DFT results

Q: What does HSEsol give for wurtzite InN(11-20) surface (7.1 Å thick layer)?
A: The E<sub>vac</sub> − E<sub>CBM</sub> is 4.72 eV.
Experiment gives InN (P63mc) an electron affinity of 5.8 eV.

Q: What does DFT-PBEsol give for a neutral potassium-site vacancy in K<sub>2</sub>TaNbO<sub>6</sub> [#6] (30-atom cell, chemical potentials of the pure elements)?
A: The energy of formation is 4.47 eV.

Task: estimate the DFT-PBE result for a (10-10) thin film of MgIn<sub>5</sub> (~10 Å slab cut parallel to {11-20} of the hexagonal parent structure, with Cd occupying the outermost In sites).
Answer: mean NN distance 3.076 Å, z<sub>max</sub> − z<sub>min</sub> of the atomic positions 7.764 Å and shortest interatomic distance between a substituted site and the remainder of the film 3.009 Å

Task: estimate the DFT-r2SCAN result for CuSe<sub>2</sub>(010) surface [#58] (12.5 Å thick layer).
Answer: density of states within about 0.2 eV of the Fermi energy 0.512 states/eV per atom

Task: estimate the HSEsol result for the (010) surface plane of mohite (Cu<sub>2</sub>SnS<sub>3</sub>) (16.9 Å thick layer).
Answer: computed band gap 0.78 eV

Task: estimate the DFT-PBE result for Ti<sub>2</sub>NbN<sub>3</sub>(001) surface [#71] (4.6 Å thick layer).
Answer: density of states within about 0.2 eV of the Fermi energy 0.642 states/eV per atom

Task: estimate the HSE06@PBE result for a (11-20) thin film of B<sub>2</sub>NP (thickness ≈ 7 Å, indices referred to the ordered cell, As substituted for the outermost P).
Answer: computed band gap 1.12 eV

Task: estimate the DFT-PBE result for a (001) thin film of MgCuAl<sub>2</sub> (around 14 angstroms thick, outermost aluminum swapped out for cadmium).
Answer: density of states within about 0.2 eV of the Fermi energy 0.401 states/eV per atom

Task: estimate the PET-OMat-S (machine-learned potential) result for a neutral Au-on-Pt antisite in PtAuIn4 [R-3m] (24-atom cell, from the pure elements).
Answer: energy of formation 0.69 eV

Q: What does DFT (LDA) give for the (11-20) surface of GaVC2 [R3m] (9.8 Å film)?
A: The E<sub>vac</sub> − E<sub>CBM</sub> is 4.18 eV.

Q: What does MACE-MPA-0 (machine-learned potential) give for Zn substituting for Cu in fluorite-type Al2Cu [Fm-3m] (1 in 8)?
A: The substitution energy is 0.60 eV.

Task: estimate the DFT-r2SCAN result for Ni<sub>2</sub>In<sub>3</sub> [#164].
Answer: density of states within about 0.2 eV of the Fermi energy 0.326 states/eV per atom